RuVHf2 in P4/mmm by TM (remark: not the ground state) -> formation energy per atom -0.32 eV atom⁻¹
Y2LaO4I in P4/mmm by HSE06 (remark: doubtful: it includes the strain energy of another functional's geometry) -> formation energy per atom -3.34 eV atom⁻¹
AlIn6P5Sb2 in R3m, -2.4% (0001) biaxial strain by MS-B86bl -> V/N 26.9 Å3/atom
VSrF6 in R-3m, lattice parameters set to BaVF6 values by r2SCAN -> magnetic moment 0.12 μB per atom
CsCl-type AlPd by LAK -> V/N 14.8 Å3/atom
LaIr2Zn2 in I4/mmm, +3.6% shear strain between [100] and [001] by mBEEF -> DOS near EF (about ±0.2 eV) 0.434 states/eV per atom
Cu3Ir2Mo3 in R32 by optB88-vdW -> computed bandgap energy 0.00 eV
Hf3TaNi4 in P4/mmm by MACE-MPA-0 (machine-learned potential) -> bulk elastic modulus 140 GPa
Pt2TiSi6 in P-3m1 by OFR2 -> formation energy per atom -0.34 eV atom⁻¹
ZrLiCsF6 in P312 by r2SCAN -> formation energy per atom -3.69 eV atom⁻¹
UAg2F8 in I4/mmm by HSE06+BSE (remark: doubtful) -> lowest direct exciton binding energy 1.214 eV, lowest dipole-allowed exciton energy 1.778 eV
OsSrF6 in R-3 by PBEsol (remark: without LO-TO splitting) -> maximum zone-center phonon frequency (no LO-TO splitting) 622 1/cm